Simulation summary

reaction of MoCl₅(g) with 9/2 SiH₄(g) to give MoSi₂(s), 5/2 SiCl₂(g) and 9 H₂(g) | ωB97M-V with measured sublimation enthalpies and rev-vdW-DF2's formation energy of the solid (remark: this method missed its lab check) | reaction enthalpy at 298 K -3.20 eV
reaction Cu(dmap)2(g) + [AlI3]2(g) + 3 H2(g) → CuAl2(s) + Hdmap(g) + CH3N(CH3)CH2C(CH3)O(g) + 6 HI(g), Hdmap: 1-dimethylamino-2-propanol, dmap: 1-dimethylamino-2-propoxide | ωB97M(2) with measured sublimation enthalpies and rev-vdW-DF2's formation energy of the solid (remark: the same calculation in ωB97M-V missed its lab check) | reaction enthalpy at 298 K 5.91 eV
reaction Co(iPr-amd)2(g) + CH3CH(CH3)OH(g) → Co(s) + 2 HiPr-amd(g) + CH3C(CH3)O(g), HiPr-amd: N,N'-diisopropylacetamidine, iPr-amd: N,N'-diisopropylacetamidinate | ωB97M-V with measured sublimation enthalpies (remark: this method missed its lab check) | reaction enthalpy at 298 K -0.64 eV
reaction 2 Al(CH3CH(CH2)CH3)3(g) + 1/2 [RhCl(PF3)2]2(g) → RhAl(s) + Al(CH3CH(CH2)CH3)2Cl(g) + 4 CH3C(CH2)CH3(g) + 2 PF3(g) + 2 H2(g) | ωB97M(2) with measured sublimation enthalpies and rev-vdW-DF2's formation energy of the solid (remark: the same calculation in ωB97M-V missed its lab check) | reaction enthalpy at 298 K 0.56 eV
the reaction Ru(tmm)(CO)3(g) + 13/3 O2(g) → Ru(s) + 4 CO2(g) + 3 CO(g) + 7/3 H2(g) + 2/3 H2O(g), tmm: trimethylenemethane | ωB97M(2) with measured sublimation enthalpies (remark: the same calculation in ωB97M-V missed its lab check) | reaction enthalpy at 298 K -16.64 eV
the reaction PtF6(g) + 3 CH3CH(CH3)OH(g) → Pt(s) + 3 CH3C(CH3)O(g) + 6 HF(g) | CCSD(T) with measured sublimation enthalpies | reaction enthalpy at 298 K -9.68 eV
formation of Ir₄Si₅(s) + 5 SiF₄(g) + 18 H₂(g) + 4 HF(g) from 4 IrF₆(g) + 10 SiH₄(g) | ωB97M(2) with measured sublimation enthalpies and rev-vdW-DF2's formation energy of the solid (remark: the same calculation in ωB97M-V missed its lab check) | reaction enthalpy at 298 K -61.63 eV
the reaction Ir(hfac)(CO)2(g) + 5/3 O3(g) → Ir(s) + 5/2 CF2O(g) + 2 CO2(g) + 5/2 CO(g) + HF(g), hfac: hexafluoroacetylacetonate | ωB97M-V with measured sublimation enthalpies (remark: this method missed its lab check) | reaction enthalpy at 298 K -13.05 eV
the reaction Co(CH2CHCH2)(CO)3(g) + 2 SiH2Cl2(g) → CoSi2(s) + 3/2 C2H2(g) + 3 CO(g) + H2(g) + 4 HCl(g) | ωB97M(2) with measured sublimation enthalpies and rev-vdW-DF2's formation energy of the solid (remark: the same calculation in ωB97M-V missed its lab check) | reaction enthalpy at 298 K 8.14 eV
the reaction Sc(Me-amd)3(g) + 3 SiH2I2(g) → ScSi(s) + 2 SiHI3(g) + 4 C2H2(g) + 4 HCN(g) + 19/2 H2(g) + N2(g), Me-amd: N,N'-dimethylacetamidinate | ωB97M(2) with measured sublimation enthalpies and rev-vdW-DF2's formation energy of the solid (remark: the same calculation in ωB97M-V missed its lab check) | reaction enthalpy at 298 K 17.20 eV
reaction NbH3Cp2(g) + 2 SiHCl3(g) + 3/2 H2(g) → NbSi2(s) + 2 CpH(g) + 6 HCl(g) | CCSD(T) with measured sublimation enthalpies and rev-vdW-DF2's formation energy of the solid | reaction enthalpy at 298 K 3.76 eV
reaction Rh(acac)(cod)(g) + BH3(g) → Rh(s) + BH2OC(CH3)(CHC(CH3)(O))(g) + 19/20 CHCCHCHCCH(g) + 23/10 CH4(g), acac: acetylacetonate, cod: 1,5-cyclooctadiene | CCSD(T) with measured sublimation enthalpies | reaction enthalpy at 298 K 0.63 eV